DFT results

r2SCAN+U, with HSE06's ε∞ gives copper metavanadate (P-1) an ε(0) of 11.6.

r2SCAN0 predicts that BaTaF7 (Pa-3) has an ε(0) of 9.4.

r²SCAN predicts that ZrSiO4 (I41/amd) has an ε(0) of 12.4. Experimentally, it has a static permittivity of 12 (tetragonal).

HSEsol predicts that HgCdTe2 (R3m) has an ε(0) of 14.0.

r2SCAN+rVV10 predicts that Mg2HgTe3 (Cc) has an ε(0) of 10.6.

r2SCANh gives Tl3TaO4 (P63) an ε(0) of 8.9.

r2SCANh predicts that Na3Ga3Te2O12 (Ia-3d) has an ε(0) of 8.2.

r2SCAN+U, with HSE06's ε∞ predicts that SrFeSbO5 (Pbam) has an ε(0) of 10.8.